compound	symmetry	functional	result
BiCu3O2(SeO3)2I	Pmmn	r²SCAN+rVV10	rms displacement at 298 K (O, a) 0.123 Å; rms displacement at 298 K (O, b) 0.115 Å; rms displacement at 298 K (O, c) 0.108 Å
iron pernitride	No. 58	r²SCAN	rms displacement at 298 K (Fe, a) 0.048 Å; rms displacement at 298 K (Fe, b) 0.050 Å; rms displacement at 298 K (Fe, c) 0.057 Å; rms displacement at 298 K (N, a) 0.054 Å; rms displacement at 298 K (N, b) 0.057 Å; rms displacement at 298 K (N, c) 0.065 Å
C36 ScFe2	No. 194	r²SCAN	rms displacement at 298 K (Sc, c) 0.073 Å; rms displacement at 298 K (Sc, perpendicular to c) 0.073 Å; rms displacement at 298 K (Fe, c) 0.070 Å; rms displacement at 298 K (Fe, perpendicular to c) 0.069 Å
beta-NaFeO2-type lithium gallium sulfide	-	r²SCAN	rms displacement at 298 K (Li, a) 0.140 Å; rms displacement at 298 K (Li, b) 0.135 Å; rms displacement at 298 K (Li, c) 0.142 Å; rms displacement at 298 K (Ga, a) 0.097 Å; rms displacement at 298 K (Ga, b) 0.099 Å; rms displacement at 298 K (Ga, c) 0.099 Å
Sr6YAl(BO3)6	No. 148	r²SCAN	rms displacement at 298 K (Sr, c) 0.084 Å; rms displacement at 298 K (Sr, perpendicular to c) 0.083 Å; rms displacement at 298 K (Y, c) 0.067 Å; rms displacement at 298 K (Y, perpendicular to c) 0.074 Å; rms displacement at 298 K (Al, c) 0.064 Å; rms displacement at 298 K (Al, perpendicular to c) 0.070 Å
ErNiGa2	No. 63	r²SCAN	rms displacement at 298 K (Ga, a) 0.082 Å; rms displacement at 298 K (Ga, b) 0.094 Å; rms displacement at 298 K (Ga, c) 0.073 Å
GaCrSbO6	No. 102	r²SCAN+U	rms displacement at 298 K (Ga, c) 0.053 Å; rms displacement at 298 K (Ga, perpendicular to c) 0.064 Å; rms displacement at 298 K (Cr, c) 0.048 Å; rms displacement at 298 K (Cr, perpendicular to c) 0.056 Å; rms displacement at 298 K (Sb, c) 0.047 Å; rms displacement at 298 K (Sb, perpendicular to c) 0.053 Å
caesium triborate	No. 19	r²SCAN	rms displacement at 298 K (O, a) 0.135 Å; rms displacement at 298 K (O, b) 0.088 Å; rms displacement at 298 K (O, c) 0.137 Å